orthorhombic In₂Ga₂P₃Sb (space group Amm2), -0.8% [100] uniaxial strain | PBE+D4 | elastic strain energy 0.489 meV per atom | uniaxial stress (tension positive) -0.748 GPa
tetragonal In₅AlAs₆ (space group P4̄m2), keeping the In₅AlP₆ lattice | hybrid DFT (HSE06) | calculated band gap Eg 1.47 eV
rhombohedral MgTl₂As₂ (space group R3̄m) | PBE+D3(BJ) | calculated band gap Eg 0.00 eV
trigonal Hf₂S₃Te (space group P3m1) | r2SCAN+rVV10 (remark: doubtful: it includes the strain energy of another functional's geometry) | E_form -1.63 eV/atom